lithium niobite (LiNbO2), +0.75% (0001) biaxial strain by DFT-PBEsol (remark: without LO-TO splitting) => highest Γ-point phonon frequency 695 cm⁻¹
chalcopyrite-type LiN2P by DFT-PBEsol (remark: without LO-TO splitting) => highest Γ-point phonon frequency 1037 cm⁻¹